DFT results

Task: estimate the r²SCAN+rVV10 result for monoclinic Hf3S5Se5Zr2 [#8] (remark: doubtful).
Answer: CBM effective mass 0.56 m_e

Q: What does HISS give for BaAgCrTe3 [P21/m] (remark: doubtful)?
A: The CBM effective mass is 0.63 m_e.

Q: What does r²SCAN give for Sr4SnSiO8 [F222]?
A: The CBM effective mass is 0.46 m_e.

Q: What does r²SCAN give for Cu4Zr2TeS5 [Cm] (remark: doubtful: the gap is so narrow that the bands may be inverted)?
A: The CBM effective mass is 0.56 m_e.

Q: What does r²SCAN give for K2LiAg3V2O8 [P-4] (remark: doubtful: it relaxed to a cell whose proportions differ from the given one's by over 8%)?
A: The CBM effective mass is 0.96 m_e.

Q: What does rVV10 give for a sheet of β-As2Te3 [R-3m] (2 layers)?
A: The CBM effective mass is 0.06 m_e.

Q: What does r²SCAN give for Cs2TiF4Cl2 [C2/m] (remark: doubtful)?
A: The CBM effective mass is 9.03 m_e.

Task: estimate the LDA result for Sr2TaNbN2O4 [I4].
Answer: CBM effective mass 0.50 m_e

Q: What does PBEsol give for Ba2SbH [P4/nmm]?
A: The CBM effective mass is 0.18 m_e.

Task: estimate the BEEF-vdW result for a sheet of monoclinic ordered WS1.5Te0.5 [#12] (4-layer slab).
Answer: CBM effective mass 0.55 m_e

Q: What does N12 give for a sheet of monoclinic Ga6SSeTe4 [#8] (1 monolayer)?
A: The CBM effective mass is 0.38 m_e.

Q: What does LDA give for CaBiSbO6 [P312]?
A: The CBM effective mass is 0.35 m_e.

Q: What does r²SCAN+D3(BJ) give for orthorhombic AsHgSbSr2 [#36] (remark: doubtful: the gap is so narrow that the bands may be inverted)?
A: The CBM effective mass is 0.07 m_e.

Q: What does LDA give for Cu4Mg2SiGeSe4S4 [Amm2]?
A: The CBM effective mass is 0.16 m_e.

Task: estimate the HSE06 result for monoclinic ordered AlP0.4As0.6 [#5] (remark: doubtful).
Answer: CBM effective mass 0.31 m_e

Q: What does HSE06 give for Mg4Zn3CdS8 [P1]?
A: The CBM effective mass is 0.23 m_e.